Ruddlesden-Popper Ba2ZrO4 in I4/mmm, #139, arsenic-on-oxygen substitution (next to 2 Zr), 1/20 substitution
functional: HSE06
remark: doubtful: the cells may be in different spin or electronic states, so their differences needn't come from the stated change
calculated widest gap in the density of states around E_F: 1.663 eV
calculated gap between the highest occupied and lowest unoccupied levels: 1.456 eV

orthorhombic MgZnSiO4 in Pmc21, #26, neutral magnesium vacancy defect, 28-atom host supercell
functional: HSE06
calculated widest gap in the density of states around E_F: 4.295 eV
calculated gap between the highest occupied and lowest unoccupied levels: 0.254 eV
total spin magnetic moment of the cell: 2 μ_B
highest spin magnetic moment among all atomic sites: 0.323 μ_B